DFT results

With HSE06, we obtain for a 2D sheet of Pb3BrCl5 (remark: doubtful: it includes the strain energy of another functional's geometry) a mixing energy relative to isostructural PbBr2 and PbCl2 sheets of 0.319 meV/atom.